Computed values

crystal & symmetry & case & functional & lowest optical phonon at the zone centre (negative if imaginary) [cm⁻¹] \\
\hline
YScN2 & Pmmn, #59 & (001) plane strained biaxially by -0.75% & PET-OMat-S+D3(BJ) (machine-learned potential) & 154.2 \\